First-principles data

When orthorhombic ordered In0.8Al0.2N (C222_1, #20) is calculated with r2SCAN, the density ρ is 6.41 g cm⁻³, the decomposition energy ΔE_d (compound minus competing phases) is 43 meV/atom and the atomization energy per atom is 4.08 eV atom⁻¹.
We ran r2SCAN on Ni2CuSi (P4/mmm) and found that its density ρ is 8.01 g cm⁻³, its decomposition energy ΔE_d (compound minus competing phases) is 101 meV/atom, its atomization energy per atom is 4.76 eV atom⁻¹ and its DOS(E_F) is 0.41 per eV per atom.
We ran r²SCAN+rVV10 on monoclinic GeLiN3Si (Cc, #9) and found that its density ρ is 4.10 g cm⁻³ and its atomization energy per atom is 5.03 eV atom⁻¹.
When Ti6TaPd9 (P4/mmm) is calculated with r2SCAN, the density ρ is 9.50 g cm⁻³, the decomposition energy ΔE_d (compound minus competing phases) is 23 meV/atom, the atomization energy per atom is 5.11 eV atom⁻¹ and the DOS(E_F) is 0.76 per eV per atom.
We ran r2SCAN on ThPd8 (I4/mmm) and found that its density ρ is 12.15 g cm⁻³, its decomposition energy ΔE_d (compound minus competing phases) is -8 meV/atom, its atomization energy per atom is 4.79 eV atom⁻¹ and its DOS(E_F) is 0.63 per eV per atom.
We ran r2SCAN on rhombohedral copper oxide Cu15O8 (R-3m, #166) and found that its density ρ is 6.14 g cm⁻³, its decomposition energy ΔE_d (compound minus competing phases) is 51 meV/atom, its atomization energy per atom is 4.01 eV atom⁻¹ and its DOS(E_F) is 0.43 per eV per atom.
We ran r2SCAN on orthorhombic gadolinium iron nitride Gd2FeN3 (Immm, #71) and found that its density ρ is 8.75 g cm⁻³, its decomposition energy ΔE_d (compound minus competing phases) is -69 meV/atom and its atomization energy per atom is 5.82 eV atom⁻¹.
When triclinic indium hafnium oxide In4Hf3O12 (P-1, #2) is calculated with r2SCAN, the density ρ is 8.44 g cm⁻³, the decomposition energy ΔE_d (compound minus competing phases) is 56 meV/atom and the atomization energy per atom is 6.02 eV atom⁻¹.
We ran r²SCAN+rVV10 on tetragonal Ba-Bi compound Ba7Bi3 (I4/mmm, #139) and found that its density ρ is 6.00 g cm⁻³, its decomposition energy ΔE_d (compound minus competing phases) is 75 meV/atom, its atomization energy per atom is 3.17 eV atom⁻¹ and its DOS(E_F) is 0.64 per eV per atom.
We ran r²SCAN+rVV10 on AgHfIrS4 (Imma) and found that its density ρ is 7.26 g cm⁻³, its decomposition energy ΔE_d (compound minus competing phases) is 65 meV/atom and its atomization energy per atom is 5.19 eV atom⁻¹.
We ran r2SCAN on orthorhombic perovskite CaHfO3 and found that its density ρ is 6.97 g cm⁻³, its decomposition energy ΔE_d (compound minus competing phases) is -38 meV/atom and its atomization energy per atom is 7.05 eV atom⁻¹.
We ran PBEsol on orthorhombic scandium zirconium nitride ScZrN2 (Cmmm, #65) and found that its density ρ is 5.95 g cm⁻³, its decomposition energy ΔE_d (compound minus competing phases) is 9 meV/atom and its DOS(E_F) is 0.21 per eV per atom.
We ran rev-vdW-DF2 on tetragonal Cs4CuLi3S2Se2 (P-4m2, #115) and found that its density ρ is 4.38 g cm⁻³ and its decomposition energy ΔE_d (compound minus competing phases) is 40 meV/atom.
When trigonal titanium sulfide Ti9S28 (P321, #150) is calculated with r²SCAN+rVV10, the density ρ is 2.84 g cm⁻³, the decomposition energy ΔE_d (compound minus competing phases) is 247 meV/atom, the atomization energy per atom is 4.41 eV atom⁻¹ and the DOS(E_F) is 0.38 per eV per atom.
When orthorhombic aluminum zirconium nitride AlZr6N4 (Cmcm, #63) is calculated with r2SCAN, the density ρ is 6.61 g cm⁻³, the decomposition energy ΔE_d (compound minus competing phases) is 51 meV/atom, the atomization energy per atom is 6.68 eV atom⁻¹ and the DOS(E_F) is 0.37 per eV per atom.
When TlTi8Sn7F48 (P4/mmm) is calculated with r2SCAN, the density ρ is 3.12 g cm⁻³, the decomposition energy ΔE_d (compound minus competing phases) is 73 meV/atom and the atomization energy per atom is 4.77 eV atom⁻¹.